Simulation summary

Calculations on an O vacancy (charge +1; the missing O was bonded to 2 In and 1 Ga; nearest metals In at 2.0 Å, Ga at 2.0 Å, In at 2.1 Å, Ga at 3.3 Å and Zn at 3.5 Å) in InGaZnO<sub>4</sub> (amorphous, quench rate = 3 K/ps) with r²SCAN (remark: not checked against measurements; a learned potential made the glass; it may ionize in a larger cell; this form is never the stable one in HSE06) yield a standard deviation of the whole ESR pattern from In, Ga and H hyperfine splittings of 361.2 mT, a standard deviation of the whole ESR pattern from In, Ga and H hyperfine splittings (without the nucleus that adds most) of 89.7 mT and a participation ratio of the spin (as a share of a cell of about 170 atoms) of 0.057.